compound; space group; case; method; result
NiPd2Au2; C2/m; double counting: fixed, bands: r2scan, kelvin: 600; r²SCAN+DMFT at 600 K with a fixed double counting, paramagnetic; "DMFT gap in the paramagnetic phase 0.0 eV; maximum single-axis long-lived local moment of the paramagnetic phase from DMFT 0.70 μB; maximum root-mean-square z component of the instantaneous local moment in DMFT 1.03 μB"
CoRhGe; Pnma; double counting: fixed, bands: r2scan, kelvin: 600; r²SCAN+DMFT at 600 K with a fixed double counting, paramagnetic; "DMFT gap in the paramagnetic phase 0.0 eV; maximum single-axis long-lived local moment of the paramagnetic phase from DMFT 0.40 μB; maximum root-mean-square z component of the instantaneous local moment in DMFT 1.44 μB"
monoclinic Al₂Mn; C2/c, no. 15; double counting: fixed, bands: r2scan, kelvin: 600; r²SCAN+DMFT at 600 K with a fixed double counting, paramagnetic; "DMFT gap in the paramagnetic phase 0.0 eV; maximum root-mean-square z component of the instantaneous local moment in DMFT 2.37 μB"
Mn3Pd; P4/mmm; -; PBEsol+DMFT at 600 K with a fixed double counting, paramagnetic; "DMFT gap in the paramagnetic phase 0.0 eV; maximum root-mean-square z component of the instantaneous local moment in DMFT 3.84 μB; maximum single-axis long-lived local moment of the paramagnetic phase from DMFT 3.70 μB"
tetragonal V₂IrO₆; P4₂/mnm, no. 136; double counting: fixed, bands: r2scan, kelvin: 600; r²SCAN+DMFT at 600 K with a fixed double counting, paramagnetic; "DMFT gap in the paramagnetic phase 0.0 eV; maximum single-axis long-lived local moment of the paramagnetic phase from DMFT 0.45 μB; maximum root-mean-square z component of the instantaneous local moment in DMFT 1.57 μB"
tetragonal Pd₄Ni₃Mg; P4/mmm, no. 123; double counting: fixed, bands: pbesol, kelvin: 600; PBEsol+DMFT at 600 K with a fixed double counting, paramagnetic; "DMFT gap in the paramagnetic phase 0.0 eV; effective mass enhancement from dynamical mean-field theory 2.09; γ per formula unit (DMFT) 73.8 mJ/(mol K²); maximum single-axis long-lived local moment of the paramagnetic phase from DMFT 0.46 μB; maximum root-mean-square z component of the instantaneous local moment in DMFT 1.07 μB"
FeNi3Si2; Pmc21; double counting: fixed, bands: r2scan, kelvin: 600; r²SCAN+DMFT at 600 K with a fixed double counting, paramagnetic; "DMFT gap in the paramagnetic phase 0.0 eV; maximum single-axis long-lived local moment of the paramagnetic phase from DMFT 0.61 μB; maximum root-mean-square z component of the instantaneous local moment in DMFT 1.78 μB"
ThFeC; P42/mmc; double counting: fixed, bands: r2scan, kelvin: 600; r²SCAN+DMFT at 600 K with a fixed double counting, paramagnetic; "DMFT gap in the paramagnetic phase 0.0 eV; maximum single-axis long-lived local moment of the paramagnetic phase from DMFT 0.69 μB; maximum root-mean-square z component of the instantaneous local moment in DMFT 1.84 μB"